DFT results

DFT-LDA predicts that a 2D sheet of WVSe$_3$Te (on the lattice of WMoSe3Te) (remark: doubtful) has a workfunction of 5.6 eV. DFT-LDA gives a 2D sheet of rhenium molybdenum oxide ReMoO$_6$ (remark: doubtful) a workfunction of 6.4 eV. DFT (PBEsol) predicts that a 2D sheet of SnSTe (remark: doubtful) has a workfunction of 5.0 eV. DFT (PBEsol) predicts that a 2D sheet of AlTaSe$_2$Te$_2$ (remark: doubtful) has a workfunction of 4.8 eV. revPBE predicts that a 2D sheet of molybdenum rhenium sulfide MoReS$_4$ has a workfunction of 4.4 eV. r2SCAN meta-GGA gives a sheet of MnFeP2S6 a workfunction of 5.3 eV. DFT (PBEsol) predicts that a sheet of C (+3.2% biaxial strain in its plane) (remark: doubtful) has a workfunction of 4.6 eV. DFT (PBEsol) predicts that a sheet of FeGa2S4 (+0.75% biaxial strain in its plane) has a workfunction of 4.3 eV. vdW-DF2 gives a 2D sheet of GeSSe a workfunction of 6.1 eV. r2SCAN meta-GGA predicts that a freestanding sheet of S2Se2VW (at the lattice parameters of NbWS2Se2) (remark: doubtful) has a workfunction of 5.9 eV. AM05 predicts that a sheet of Nb4SiS4 (remark: doubtful) has a workfunction of 5.3 eV. SCAN predicts that a 2D sheet of PdPtAsI (remark: doubtful) has a workfunction of 4.9 eV. MS2 predicts that a 2D sheet of hafnium niobium sulfide HfNbS$_4$ has a workfunction of 5.5 eV. r2SCAN meta-GGA gives a 2D sheet of tantalum(IV) selenide a workfunction of 4.7 eV.